LaZnAsO (R-3m) by GGA-PBEsol => elastic constant C13 51.02 GPa, elastic constant C33 162.7 GPa, elastic constant C44 36.03 GPa, Poisson's ratio (Hill average) 0.287, longitudinal speed of sound in a polycrystal 4.855 km/s, transverse speed of sound in a polycrystal 2.654 km/s
HgSbAs (P3m1) by rev-vdW-DF2 => elastic constant C13 17.24 GPa, elastic constant C33 22.61 GPa, elastic constant C44 14.39 GPa, Poisson's ratio (Hill average) 0.264, longitudinal speed of sound in a polycrystal 2.304 km/s, transverse speed of sound in a polycrystal 1.305 km/s